First-principles data

Formula; Space group; Theory; Result
Ba₃PdSn₂O₉; P3̄m1; DFT-r2SCAN; "average Bader volume of Ba 21.3 Å3; average Bader volume of Pd 10.8 Å3; average Bader volume of Sn 9.4 Å3; average Bader volume of O 12.5 Å3"
MgZn₅; Cmmm; DFT-r2SCAN; "small-sphere absorption in water over the 400–700 nm range 6.7 μm²/μm³; small-sphere absorption in water over the 700–1350 nm range 0.66 μm²/μm³"
La3AgAu2; P4/mmm; DFT-r2SCAN; "spectral position of the reflectivity minimum 670 nm; reflectance at the dip minimum 54 %"
Ta₂TeSe₃; P6̄m2; DFT-HSE06; theoretical band gap E_g 0.00 eV